Task: estimate the PET-MAD (a learned potential) result for Si migration along the Si⁰–Si²⁺–O path at the Si(001)/SiO$_2$ interface (model A, entry 4, Si–Si = 2.37 Å, ∠Si–O–Si = 126°).
Answer: formation energy (reference: atom in c-Si) 4.37 eV and E$_m$ 0.0437 eV

Q: What does HSE06 + spin-orbit coupling give for silicon contacted by amorphous Ni$_{0.50}$Si$_{0.50}$ (sample 4) with Sb in place of Si at site 3 of plane 5 (4 neighboring Si atoms)?
A: The segregation energy E$_{seg}$ from the bulk is -0.606 eV and the change in n-type Schottky barrier height is -1.47 eV.

Task: estimate the PET-MAD (a learned potential) result for a Σ3(111) grain boundary in Mo, second form, with its roomy atom taken out and S for its tight atom.
Answer: energy of segregation per defect -1.04 eV and excess volume per unit grain boundary area 0.816 Å

Q: What does r2SCAN (VASP, relaxed, k points: 4, spin orbit: False) give for a substitutional indium impurity at the amorphous-Ti$_{0.50}$Si$_{0.50}$-on-Si contact (sample 1, atomic plane 3, Si site 4, first shell of 1 Ti and 4 Si)?
A: The segregation energy E$_{seg}$ from the bulk is -1.46 eV, the change in n-type Schottky barrier height is 0.276 eV and the change in volume relative to the undoped structure is 10.7 Å³.

Task: estimate the LDA (SIESTA, unrelaxed, basis: double-ζ polarised, reach ang: 12, transmission mesh ang: 130) result for a Σ5(310) grain boundary in W with B at interstitial site 1 (2-fold supercell).
Answer: specific resistance γ$_R$ 1.140 fΩ m²

Q: What does kinetic Monte Carlo on PET-MAD (a learned potential) give for the monolayer Rh/Ir(111) surface with oxygen adsorbed from 10 L of O$_2$ at 450 K?
A: The oxygen coverage is 0.67 ML.

Task: estimate the the mean of r2SCAN and BEEF-vdW result for O/Ru(1 ML)/Ir(111) (ε = +8%).
Answer: E$_{ads}$(O) at 1/4 ML -3.40 eV, O adsorption energy (θ = 1/4 → 1/2 ML) -2.62 eV, work function shift at 1/4 ML coverage 0.26 eV, perpendicular O vibrational frequency at 1/4 ML 396 cm⁻¹ and energy change on swapping the surface and subsurface layers under oxygen 0.17 eV/atom

Q: What does PET-MAD (a learned potential, unrelaxed) give for the selenium dopant at void site 1, surrounded by 1 Ti and 7 Si atoms, in an amorphous Ti$_{0.50}$Si$_{0.50}$ contact layer on silicon (wide sample 10)?
A: The segregation energy E$_{seg}$ from the bulk is 0.946 eV.